Simulation summary

Li2 Pd1 Si3 (space group P6₃/mmc, No. 194) was studied in r²SCAN, where its density equals 3.91 g/cm³, its energy above competing phases equals -18 meV/atom, its cohesive energy equals 3.93 eV/atom and its states at Fermi level equals 0.12 per eV per atom.

Within r²SCAN, In2 Rh2 Sn1 (space group Immm, No. 71) is found to have a formation energy of -0.44 eV per atom.